Simulation summary

| compound | space group | case | functional | remark | calculated LDA band gap [eV] |
|---|---|---|---|---|---|
| NbTi2Ge2 | P4/mbm | compare: mixture | DFT-LDA | - | 0.00 |
| RhNi3Y2 | R-3m | compare: elements | DFT-LDA | - | 0.00 |
| NiSi2 | Fm-3m | compare: elements | DFT-LDA | - | 0.00 |
| TlPdDy | P-62m | compare: elements | DFT-LDA | 4f levels left out | 0.00 |
| InRh2La2 | C2/c | compare: mixture | DFT-LDA | - | 0.00 |
| ZrCaGe2O7 | C2 | compare: mixture | DFT-LDA | - | 4.20 |
| SnLa3 | Pm-3m | compare: elements | DFT-LDA | - | 0.00 |
| Hf2GeN | P63/mmc | compare: mixture | DFT-LDA | - | 0.00 |
| Mg6BaGe2 | P4/mmm | compare: mixture | DFT-LDA | - | 0.00 |
| TlCd2Pd5 | I4/mmm | compare: mixture | DFT-LDA | - | 0.00 |
| Zr5Sc3N8 | R-3m | compare: mixture | DFT-LDA | - | 0.00 |
| SnRh4Ti4Sb3 | P-43m | compare: mixture | DFT-LDA | - | 0.00 |
| V3CAs | Cmcm | compare: mixture | DFT-LDA | - | 0.00 |
| LuAlO3 | Pnma | compare: mixture | DFT-LDA | - | 6.14 |